Calculated properties

* MnCoC<sub>2</sub> [Pm]: r2SCAN meta-GGA Mn-site bond length averaged over the 2 nearest neighbours 2.139 angstrom